When K2TlCl3 (space group Immm) is calculated with AK13, the computed bandgap energy is 5.7 eV.

When tetragonal Ga2 Ir1 Ru1 Y1 (space group I-4m2) is calculated with PET-OMat-S (machine-learned potential), the average volume per atom is 18 Å³ per atom.

We ran revTPSS on rhombohedral Br6 Ga1 Lu1 Rb2 (space group R-3) (remark: doubtful: it includes the strain energy of another functional's geometry) and found that its ΔH_f is -1.7 eV atom⁻¹.

We ran PBEsol on Mg2SnPbS2Se2 (space group Cm) (+2% uniaxial strain along [001]) (remark: doubtful) and found that its average high-frequency dielectric constant is 10.82 and its orientationally averaged refractive index in the long-wavelength limit is 3.289.

When tetragonal Cs1 K1 Te1 (space group P42/mmc) is calculated with PBEsol+D3(BJ), the hole conductivity effective mass (directional harmonic mean) is 1.520 m0.

We ran AM05+SOC on orthorhombic As1 Bi1 K2 Li4 (space group Pmm2) (remark: doubtful: it includes the strain energy of another functional's geometry) and found that its ΔH_f is -0.5 eV atom⁻¹.

We ran PBEsol on tetragonal N2 Si1 Zn1 (space group I-42d) ((001) biaxial strain, ε = -1.2%) and found that its average volume per atom is 10 Å³ per atom.

When tetragonal In8 Mg1 (space group I4/mmm) is calculated with LDA, the ΔH_f is 0.0 eV atom⁻¹.

We ran PET-OMat-S (machine-learned potential) on hexagonal In1 Zr3 (space group P63/mmc) and found that its lowest optical-branch frequency at the BZ center (negative for an imaginary mode) is 85.50 cm⁻¹.

When Au2B (space group Pnnm) is calculated with r2SCAN, the computed bandgap energy is 0.0 eV.

When tetragonal Al1 N4 Sc2 Y1 (space group P4mm) (using the Sc2InAlN4 cell parameters) is calculated with MACE-MPA-0 (machine-learned potential), the lowest optical-branch frequency at the BZ center (negative for an imaginary mode) is -222.0 cm⁻¹.

When cubic Al2 Mo1 Ni1 (space group Fm-3m) ((001) biaxial strain, ε = +2%) is calculated with BEEF-vdW, the basal-plane ρλ is 7.257 10⁻¹⁶ Ω m², the c-axis resistivity–mean free path product is 7.365 10⁻¹⁶ Ω m² and the average in-plane normal stress (+ tensile, − compressive) is 3.822 GPa.

We ran WC on tetragonal C1 Nb1 Si1 (space group P4/nmm) and found that its average DOS within approximately ±0.2 eV of the Fermi level is 0.464 states/eV per atom.

When rhombohedral As2 In4 P1 Sb1 (space group R3m) is calculated with r2SCAN, the volumetric mass density is 5.375 g/cm³, the average nearest-neighbor distance is 2.638 Å, the a-axis lattice constant is 4.362 Å, the length of lattice vector c is 42.84 Å and the mean bond length between the In site and its 4 nearest neighbours is 2.676 Å.

When tetragonal Mo1 Nb1 V4 (space group I-4m2) is calculated with r2SCAN, the volumetric mass density is 7.434 g/cm³, the average nearest-neighbor distance is 2.637 Å, the mean Nb–neighbor distance (16 nearest neighbors) is 2.956 Å and the mean Mo–neighbor distance (16 nearest neighbors) is 2.956 Å.

We ran r2SCAN on orthorhombic Ag1 Al3 Au5 Zr3 (space group Imm2) and found that its volumetric mass density is 11.07 g/cm³, its average nearest-neighbor distance is 2.762 Å, its a-axis lattice constant is 4.657 Å, its unit-cell parameter b is 14.14 Å, its length of lattice vector c is 6.590 Å and its mean bond length between the Ag site and its 14 nearest neighbours is 3.031 Å.

We ran PET-MAD-S 1.6 (machine-learned potential) on tetragonal MoGe2 (shear strain of +4.5% between the [001] and [100] directions) and found that its lowest optical-branch frequency at the BZ center (negative for an imaginary mode) is 170.9 cm⁻¹.

We ran LDA on trigonal C2 Sn2 Ti3 V1 (space group P3m1) and found that its average DOS within approximately ±0.2 eV of the Fermi level is 0.607 states/eV per atom.

We ran r2SCAN on tetragonal Au4 Hf1 (space group I4/m) (+1% strain applied along the [001] axis) and found that its computed bandgap energy is 0.0 eV.

We ran vdW-DF3-opt1 on hexagonal B1 C1 K1 (space group P63/mmc) and found that its ΔH_f is 0.1 eV atom⁻¹.

We ran PET-MAD-S 1.6 (machine-learned potential) on Ba4AgAu3Sb4 (space group C2) and found that its bulk modulus K is 47 GPa.

When trigonal As1 Ga1 In1 P1 (space group P3m1) is calculated with r2SCAN, the average volume per atom is 24 Å³ per atom.

We ran PET-MAD-S 1.6 (machine-learned potential) on rhombohedral Cd2 S5 Se1 Zn4 (space group R3m) (remark: without LO-TO splitting) and found that its top zone-centre optical mode is 346 cm⁻¹.

We ran r2SCAN-L on orthorhombic Ni1 Ru1 W2 (space group Pmm2) (+2% strain applied along the [001] axis) (remark: doubtful: the average over energy may be far from the value at the Fermi level itself, and can even change the other way) and found that its average DOS within approximately ±0.2 eV of the Fermi level is 0.972 states/eV per atom.